{"formula": "amorphous HfO2 with 6.7 F per nm²", "case": "surface F atom (bonded to Hf; accepting an H bond from O; 1.6 Å below the adsorbate-free surface's top heavy atom) beside intact adsorbed EtOH, coverage 0.84 per nm²", "xc": "HSE06 ΔSCF on r2SCAN+rVV10 geometries", "remark": "its lab check passed, but had no case like this; one small patch, and a learned potential made the glass; the surface is metastable, as it has a lower form; a bond of the surface opens", "core-level F 1s binding energy (from the vacuum level of the adsorbate-free surface, calibrated to one measured line) [eV]": 690.79}